With r2SCAN with HSE06 band edges, we obtain for N on O's site in K2Na4Be2O5 (space group P42/mnm) (site 8j at 0.23 0.23 0.36, in the growth that favours it most) a formation energy at the VBM for charge state +1 of 1.54 eV, a formation energy at the VBM for charge state 0 of 1.77 eV and a formation energy at the VBM for charge state -1 of 4.96 eV.
Calculations on a complex of a carbon-for-oxygen substitution and a carbon-for-oxygen substitution in monoclinic HfO₂ (space group P2₁/c) with HSE (remark: a level of C_O–C_O may be missing) yield a (+1/+2) charge transition level above the VBM of 3.54 eV, a (+1/+2) charge transition level below the CBM of 2.15 eV, a (0/+1) charge transition level above the VBM of 3.66 eV, a (0/+1) charge transition level below the CBM of 2.02 eV, a (−1/0) charge transition level above the VBM of 4.13 eV and a (−1/0) charge transition level below the CBM of 1.56 eV.